DFT results

| Crystal | Space group | System | Method | Remark | Result |
|---|---|---|---|---|---|
| tetragonal AlCu₃Co (110) | I4mm | 7.5 Å thick layer | PBEsol | - | surface energy 1.7 J/m2 |
| tetragonal GaRhV₂ (100) | I4/mmm | 6.2 Å thick layer | HSEsol | doubtful: it includes the strain energy of another functional's geometry | surface energy 2.7 J/m2 |
| tetragonal Ir₄In₂EuGe₄ (100) | I4̄2m | 10.4 Å thick layer | HSE06 | doubtful: it includes the strain energy of another functional's geometry | surface energy 2.0 J/m2 |
| tetragonal In₆ScY | P4/mmm | - | MS-B86bl | - | density of states within about 0.4 eV of the Fermi level 0.421 states/eV per atom |